r²SCAN predicts that the (331) face of ScTiRu2 (Fm-3m) has a work function φ of 3.8 eV.

r2SCAN+U gives βII-lithium zinc silicate a ρ of 3.54 g/cm^3 and a ΔE vs. competing phases of -36 meV/atom.

r2SCAN+rVV10 predicts that the (110) surface of Ag2InGaTe4 (I-4) has a surface energy per unit area of 0.4 J/m².

r²SCAN gives Sr4OF6 (P42/nmc) a modulus of elasticity in shear of 30 GPa and a modulus of elasticity of 79 GPa.